Simulation summary

Within DLPNO-CCSD(T)/CBS//B3LYP-D4 plus ωB97M-V/SMD solvation, the Ga(OH)2(H2O)-AsH2 + H2O2 reaction in water (Ga–As bond oxidation, cluster model of GaAs) (no further explicit waters, etchant at 1 mol/L, an alternative to the lowest path found, multistep oxidation) (remark: this method missed its lab check; the metal has fewer neighbors than in many solids, so may react far more easily than its film; the metal may hold too few waters; ωB97M-V's barriers on metals are below measured ones) is found to have an overall free-energy barrier ΔG‡ (25 °C, largest climb from the reactants or any earlier minimum) of 100.9 kJ/mol.
Within PBE0-D3(BJ)/SMD//B3LYP-D4, the aqueous cleavage of the Si-O bond of Si(OH)2-O in the ring Si(OH)2O(Si(OH)2O) (a cluster model of strained SiO2) by water (helped by H3PO4) (3 further explicit waters, etchant at 1 mol/L, associative path) (remark: this method missed its lab check) is found to have an overall free-energy barrier ΔG‡ (25 °C, largest climb from the reactants or any earlier minimum) of 23.9 kJ/mol and a log10 of the per-bond transition state theory rate in s⁻¹ at 25 °C in 1 M etchant of 8.6.
Within r2SCAN-D4/SMD//B3LYP-D4, the aqueous cleavage of the In-O bond of In(OH)2(H2O)-OSn(OH)3 (a cluster model of an oxide of In, Ga, Zn or Sn, such as IGZO or ITO) by H2O2 (keeping its O-O bond) (3 added explicit waters, c(etchant) = 1 mol/L, via initial addition of the new group to the metal) (remark: this method missed its lab check; the metal has fewer neighbors than in many solids, so may react far more easily than its film; the metal may hold too few waters; ωB97M-V's barriers on metals are below measured ones; forms with a further bridge, which can be much lower, were left out) is found to have an overall free-energy barrier ΔG‡ (25 °C, largest climb from the reactants or any earlier minimum) of 35.1 kJ/mol and a log10 of the per-bond transition state theory rate in s⁻¹ at 25 °C in 1 M etchant of 6.6.
Within ωB97M-V/SMD//B3LYP-D4, the splitting of the silicon model compound Si(SiH3)F2-SiH3 at the Si-Si bond by the H2F3⁻ anion in water (plus 3 explicit H2O, etchant conc. 1 M, proceeding associatively) (remark: this method missed its lab check; rough, as its top isn't a saddle) is found to have an overall free-energy barrier ΔG‡ (25 °C, largest climb from the reactants or any earlier minimum) of 65.5 kJ/mol, a log10 of the per-bond transition state theory rate in s⁻¹ at 25 °C in 1 M etchant of 1.3 and a per-bond log_10(k_TST/L mol⁻¹ s⁻¹) at 25 °C in the dilute limit of 2.2.
Within ωB97M-V/C-PCM//B3LYP-D4, Zr–O bond cleavage in Zr(OH)3-OZr(OH)3 (a cluster model of ZrO2) by NH3 in aqueous solution (3 added explicit waters, c(etchant) = 1 mol/L, via initial addition of the new group to the metal) (remark: this method missed its lab check; the metal has fewer neighbors than in many solids, so may react far more easily than its film; the metal may hold too few waters; ωB97M-V's barriers on metals are below measured ones; forms with a further bridge, which can be much lower, were left out) is found to have an overall free-energy barrier ΔG‡ (25 °C, largest climb from the reactants or any earlier minimum) of 80.1 kJ/mol and a log10 of the per-bond transition state theory rate in s⁻¹ at 25 °C in 1 M etchant of -1.2.
Within r2SCAN-D4/SMD//B3LYP-D4, the aqueous cleavage of the Si-O bond of Si(CH3)-O at a corner of the cage Si4O6, whose other corners bear H (a cluster model of a low-k organosilicate) by water (helped by H3PO4) (3 further explicit waters, etchant at 1 mol/L, an alternative to the lowest path found, associative path) (remark: this method missed its lab check) is found to have an overall free-energy barrier ΔG‡ (25 °C, largest climb from the reactants or any earlier minimum) of 70.1 kJ/mol.
aqueous-phase Si–Si bond scission by water (aided by NH3) in the SiH(SiH3)2-SiH3 cluster model of Si (plus 3 explicit H2O, etchant conc. 1 M, proceeding associatively) was studied in ωB97M-V/C-PCM//B3LYP-D4 (remark: this method missed its lab check), where its overall free-energy barrier ΔG‡ (25 °C, largest climb from the reactants or any earlier minimum) equals 105.8 kJ/mol and its log10 of the per-bond transition state theory rate in s⁻¹ at 25 °C in 1 M etchant equals -5.7.
the silicon nitride wet-etch step in which aqueous H3O⁺ breaks the Si-N bond of the model cluster Si(NH2)2(OH)-NHSiH3 by acid hydrolysis (no further explicit waters, etchant at 1 mol/L, an alternative to the lowest path found, associative path) was studied in ωB97M-V/C-PCM//B3LYP-D4 (remark: this method missed its lab check; with so few waters the separated reactants lie too high, so the etchant seems too reactive; ωB97M-V's Si-N barriers are far below those from measured etch rates), where its overall free-energy barrier ΔG‡ (25 °C, largest climb from the reactants or any earlier minimum) equals 128.3 kJ/mol.